monoclinic Tb₂Ta₃Si₄ (space group #14); r2SCAN meta-GGA; volumetric mass density: 10.08 g/cm^3; E_compound − E_competing phases: -45 meV per atom; density of states at the Fermi level: 0.42 per eV per atom
orthorhombic PdTe₄ (space group #53); r²SCAN+rVV10; E_form: -0.14 eV atom⁻¹
orthorhombic Hf₄Re₃Al (space group #47), (111) facet; r2SCAN meta-GGA; surface energy γ: 2.44 J/m^2
rhombohedral Ba₄CoO₆ (space group #167); r2SCAN meta-GGA; atomic volume: 16.7 Å³ per atom
monoclinic Ca₂Sn₃O₈ (space group #12), neutral vacancy on the O sublattice (V_O), O-rich limit; r2SCAN meta-GGA; formation energy: 4.30 eV
Sc2Mg3Co (space group P4/mmm), (001) surface; r2SCAN meta-GGA; surface energy γ: 0.81 J/m^2
tetragonal Ag₂ZnSiTe₄ (space group #82); an optimally tuned hybrid (PBE-based); SR exact-exchange weight from optimal tuning: 31.9 %; WF spread Ω for the orbital used to tune the hybrid: 3.18 Å²
orthorhombic Ho₂TeSe₂ (space group #70); r²SCAN+rVV10 (remark: 4f moments left out); net spin moment: 0.00 Bohr magnetons per atom